{"formula": "Cu2Al4AsPSe4", "sg": "C222", "xc": "optB88-vdW", "remark": "doubtful: it includes the strain energy of another functional's geometry", "formation energy referenced to the I-4m2 phases of CuAl2AsSe2 and CuAl2PSe2 [meV per atom]": 0.539}